| Compound | Symmetry | Functional | net spin moment [μB/atom] |
|---|---|---|---|
| Zr<sub>6</sub>SnSi<sub>2</sub> | P4/ncc, No. 130 | DFT-r2SCAN | 0.0 |
| YTaN | P4/nmm, No. 129 | DFT-r2SCAN | 0.0 |
| Ta<sub>3</sub>O<sub>4</sub>N | C2/m, No. 12 | DFT-r2SCAN | 0.0 |
| Mg<sub>3</sub>MnScN<sub>4</sub> | C2/m, No. 12 | DFT-r2SCAN | 0.4 |